Computed values

When antipolar o-Hf0.5Zr0.5O2 (Pbca) with 3.12% Sr cation substitution compensated by 1.56% vacancies on the O sublattice (clamped to the polar phase's (111) plane at +3% biaxial strain, in its own lowest orientation, one quasi-random Zr16Hf15SrO63 cell) is calculated with HSE06 on r2SCAN+rVV10 geometries (remark: not checked against measurements), the E_HOMO − E_HOMO(polar Pca2_1 film), anion-aligned is -0.05 eV and the E_CBM − E_CBM(polar Pca21 film), aligned at the anions is 0.17 eV.
When Bi on Mo's site in free-standing monolayer 2H-MoSe2 is calculated with rev-vdW-DF2 (remark: such values missed their lab check), the (-/2-) thermodynamic transition level above the valence band edge is 1.83 eV, the (-/2-) thermodynamic transition level below the conduction band edge is -0.34 eV and the (-1/-2) charge transition level relative to the vacuum level is -3.70 eV.
When the complex formed by C at the O position and Y at the Zr position in m-zirconium(IV) oxide (in its lowest form at each charge) is calculated with DD-r2SCAN (remark: the supercell may bias an open shell's anisotropy; not checked against measurements), the dE_f/dε for biaxial strain in the (001) plane, tension positive, q = 0 is -236 meV/% and the strain coefficient of the formation energy for uniaxial stress along [100], tension positive, charge state q = 0 is -112 meV/%.
When a free-standing 2.2 nm thick (110) film of Os2Al3 in I4/mmm (10 atomic layers, 300 K, current along [1-1-1]) is calculated with PBEsol on rescaled r2SCAN geometries (remark: not checked against measurements), the conductance per unit width in the ballistic limit (Fermi energy shifted by -0.2 eV) is 11.4 G₀/nm, the conductance per unit width in the ballistic limit (Fermi energy shifted by -0.1 eV) is 9.97 G₀/nm, the conductance per unit width in the ballistic limit (Fermi energy shifted by +0.1 eV) is 7.69 G₀/nm and the conductance per unit width in the ballistic limit (Fermi energy shifted by +0.2 eV) is 7.02 G₀/nm.
We ran RPBE on a single Al adatom at an A step (with a square microfacet) of Ni(111) and found that its step-foot site energy referenced to the terrace is -0.898 eV.
We ran DFT-r2SCAN on a Ga atom (with a share of the trapped electrons; neighbours O at 1.90, 1.91 and 1.96 Å; nearest metal In at 2.80 Å; 1.46 Å from the defect) at an O vacancy holding one H (charge -1; as H on metal; the missing O was bonded to 1 In, 1 Ga and 1 Zn; nearest metals Ga at 1.5 Å, In at 1.8 Å, Zn at 2.1 Å, In at 3.6 Å and In at 3.6 Å) in amorphous In-Ga-Zn oxide (In:Ga:Zn = 2:1:1) (remark: not checked against measurements; a learned potential made the glass; it may ionize in a larger cell; metals trap two of the electrons, and in HSE06 such forms are almost never as stable as charge +1; without the cell's charged background, about 0.2 eV higher per unit of positive charge; with the core hole its sign may differ) and found that its Ga 1s BE shift (initial state only) vs. mean Ga BE of the defect-free film is -0.08 eV and its initial-state ΔBE(Ga 1s) vs. the same atom without the defect is 0.22 eV.
When the bond scission HCOOH(a) → CHOH(a) + O(a) on Ru(10-15) with an ethylbenzene adlayer of 1.8 molecules/nm² (1.69 nm² cell, PhEt: ethylbenzene) is calculated with rev-vdW-DF2 (remark: this method missed its lab check on clean surfaces' barriers; the clean surface was searched harder than the layer; the clean surface's cell may differ in width), the ΔEa,app (covered − clean), with gas-phase reference states is 0.07 eV.
When a regular Ge-Ge bond near the nitrided GeO2/Ge(001) interface (0.1 Å into the amorphous GeO2 from interface 2, at a site bonded to 3 Ge + 1 O) is calculated with TASK (remark: one site in one model; one charge is only metastable; not converged with the cell's size; the same calculation in HSE06 missed its lab check), the energy of the 0/-1 charge transition level above the valence-band maximum of germanium is 1.77 eV.
We ran rev-vdW-DF2 on r2SCAN+rVV10 geometries on the reaction Si-Si + H2S → Si-SH + H-Si of one molecule with one Si-Si bond in hydrogenated amorphous silicon carbide (SiC:H) with 42% H (modelled as Si40C44H60) (at the bond with the lowest transition state found) (remark: barely checked against measurements; the glass is a bond-switching model; probably about 0.2 eV too low, to judge by coupled cluster on molecules) and found that its reaction barrier measured from the molecule's most stable state beside the bond is 1.15 eV.
We ran DFT-r2SCAN on vacancy-assisted Re migration in osmium (Os) in No. 194 (on Os's site, paired with a vacancy of Os) (remark: this method missed its lab check on differences between solutes) and found that its diffusion activation energy at the equilibrium vacancy concentration is 6.53 eV and its extrinsic diffusion activation energy (fixed vacancy concentration) is 3.26 eV.
When the band of the antisymmetric deformation of SiH3 bonded to Ge (2 modes per cell) at the reacting site after the step SiH4(g) → SiH3* + H* (at the two atoms of one dimer (bare Ge and bare Ge)) on otherwise Cl-covered Ge(001)-2×1 (2.6 nm² cell) is calculated with rev-vdW-DF2 (remark: the product may have lower forms), the harmonic band position averaged over modes with intensities as weights is 896 cm-1.
We ran r2SCAN+rVV10 on AlN (wurtzite), Mg content 8.33% and Ti content 8.33% of cation sites ((0001) film at +3% biaxial strain, one quasi-random Al40Mg4Ti4N48 cell, lowest unconstrained path found for polarization reversal in 48 formula units) (remark: not checked against measurements) and found that its switching barrier Eb is 66.7 meV per formula unit.
When Y at the Zr position in hafnium zirconate (HfZrO4) in No. 7 (polar orthorhombic phase, Hf and Zr in alternate (001) planes, charge +1, spin 1, about C1 symmetry, nucleus: O with 1 Zr at 2.13 Å, 1 Hf at 2.19 Å and 1 Y at 2.38 Å, with the most spin) is calculated with DFT-HSE06 (remark: a lower, rearranged state exists), the principal component of A(¹⁷O) with the smallest absolute value is 36.8 MHz, the ¹⁷O principal hyperfine coupling constant (middle by magnitude) is 38.0 MHz, the ¹⁷O principal hyperfine coupling constant (largest in magnitude) is -142 MHz and the core spin-polarisation contribution to A_iso(¹⁷O) is 51.4 MHz.
We ran DFT-r2SCAN on a Zn atom (with a share of the trapped electrons; neighbours O at 2.03, 2.03 and 2.10 Å; nearest metal Ga at 2.49 Å; 1.74 Å from the defect) at an O vacancy holding one H (charge -1; as H on metal; the missing O was bonded to 1 Ga and 2 Zn; nearest metals Ga at 1.6 Å, Zn at 1.7 Å, Zn at 2.3 Å, Zn at 3.1 Å and Zn at 3.2 Å) in amorphous oxide with a metal composition of In:Ga:Zn = 1:1:4 (remark: a learned potential made the glass; metals trap two of the electrons, and in HSE06 such forms are almost never as stable as charge +1) and found that its s-electron gain inside the atomic sphere vs. the same atom with no defect is 0.07.
We ran RPBE//rev-vdW-DF2 on adsorbed HCOO on Mo(110) with preadsorbed C6H6 at 1.7 per nm² (1.75 nm² cell) (remark: the same calculation in rev-vdW-DF2 missed its lab check on clean surfaces) and found that its E_form (ref. H2O(g), CH4(g), H2(g)) is 1.12 eV.
When a Zn atom (bonded to 3 O and 1 H; to 4 O without the defect; 1.93 Å from the defect) at an O vacancy holding two H (charge 0; as two H on metals; the missing O was bonded to 2 Ga and 1 Zn; nearest metals Ga at 1.8 Å, Ga at 1.9 Å, Zn at 2.5 Å, Ga at 2.6 Å and Zn at 3.2 Å) in amorphous oxide with a metal composition of In:Ga:Zn = 1:3:6 is calculated with LAK on r2SCAN geometries (remark: such values missed their lab check; a learned potential made the glass), the electric quadrupole interaction constant C_Q(⁶⁷Zn) is 41.2 MHz.
We ran rev-vdW-DF2 on the surface reaction CH3CH2CH2* → CH3CHCH2* + H* on aluminum-terminated D023-ZrAl3(110) (remark: not checked against measurements) and found that its reaction energy relative to isolated adsorbed species, without coadsorbate interactions is 0.10 eV.
We ran HSE06 on r2SCAN geometries on an O atom (bonded to 3 In and 1 Ga; 2.71 Å from the defect) at an O vacancy with one H 2.7 Å away (charge -1; as H on metal; the missing O was bonded to 4 In; the metals nearest to the vacant site are In at 1.9 Å, In at 2.3 Å, In at 2.6 Å, In at 2.7 Å and In at 2.8 Å) in amorphous oxide with a metal composition of In:Ga:Zn = 3:1:1 (remark: such values missed their lab check; a learned potential made the glass; it may ionize in a larger cell; metals trap two of the electrons, and in HSE06 such forms are almost never as stable as charge +1) and found that its ¹⁷O C_Q is -3.11 MHz.
When cyclo[CH2CHCHCHCHCH]* → C6H6* + H* on Ir(100) is calculated with rev-vdW-DF2, the stretched C-H bond length in the TS geometry (bond breaking) is 1.33 Å, the imaginary frequency of the transition state (magnitude, rigid slab) is 393 cm-1, the Bader charge on the adsorbate in the transition state (net) is -0.04 e and the ZPVE correction to the forward barrier height is -0.13 eV.
When the band of the Si-Cl stretch of Cl bonded to Si (one mode per cell) on Si(111), with one Cl on each top Si atom (1.2 nm² cell) is calculated with r2SCAN+rVV10 (remark: not checked against measurements), the out-of-plane IR intensity per cell is 80 km/mol.
We ran r2SCAN+rVV10 on initially bare GaAs(110), after adsorbing 4.4 Br per nm² (1.35 nm² cell) (remark: a rebuilt layer, which a real surface needn't reach; from a provisional projection) and found that its pre-modification mean ICOHP of the back bonds to As that survive, at surface Ga that becomes bonded to 1 added Br is -5.17 eV and its ⟨ICOHP⟩ of intact Ga–As backbonds, after modification, surface Ga with 1 added Br is -4.79 eV.
We ran r2SCAN+rVV10 on the etch step *TaF4 + *F → TaF5(g) (the Ta is an adatom, and takes F from the terrace) on Ta(110) bearing 0.8 terrace F per nm² (1.23 nm² cell) (remark: other bonds change too) and found that its Bader charge of the reacting F at the TS is -0.78 e.
We ran rev-vdW-DF2 on Al(acac) adsorbed on Al/Cu-terminated θ-CuAl2(101) (acac: acetylacetonate) and found that its net charge of the adsorbed species by Bader analysis is -0.50 e, its ΔΦ_ads at an area of 1.41 nm² per adsorbate is -0.19 eV and its largest harmonic frequency of the adsorbed species is 3068 cm-1.
When iodine trapped by the titanium vacancy in dititanium nitride (Ti2N) in No. 136 (I next to 8 Ti and 2 N, host N displaced off the lattice sites, including the vacancy's formation, I taken from I2 gas, removed Ti referred to the pure element) is calculated with DFT-r2SCAN (remark: not checked against measurements), the energy of solution ΔE_sol (ZPE not included) is 5.24 eV and the solution energy E_sol including zero-point energy is 5.26 eV.